LuAl2GaN4 in #25; PET-MAD-S 1.6 (machine-learned potential); lowest ω_opt(Γ) (< 0 if imaginary): 115.7 cm⁻¹
Ca3BeN2O in #123; MACE-MPA-0 (machine-learned potential); lowest ω_opt(Γ) (< 0 if imaginary): 125.6 cm⁻¹